DFT results

Within rev-vdW-DF2, the band of the antisymmetric C-H stretch of CH3 bonded to N (the higher in wavenumber of 2 such; 2 modes per cell) at the reacting site after the step O-Mo(NMe2)3* → O-MoH(NMe2)2* + MeN=CH2 (earlier: Mo(NMe2)4 binds at O-H and loses NMe2 as HNMe2) on hydroxylated α-cristobalite SiO2(101) (single silanols, 4.9 OH/nm²) (simulation cell of 1.6 nm²) (remark: such values missed their lab check in r2SCAN+rVV10; the product may have lower forms) is found to have an intensity-weighted mean harmonic frequency of 3044 1/cm.
Within PBEsol, the band of the bend of NH bonded to two Si (mixed with the antisymmetric Si-N stretch of NH bonded to two Si; the higher in wavenumber of 2 such; one mode per cell) at the reacting site before the step N-H* + Hf(NMe2)4 → N-Hf(NMe2)3* + HNMe2 on amorphous Si3N4 with 4.3 NH2/nm² and 4.3 NH/nm² (simulation cell of 1.2 nm²) (remark: such values missed their lab check in r2SCAN+rVV10; one small patch, and a learned potential made the glass) is found to have a band position (harmonic approximation) of 1069 1/cm.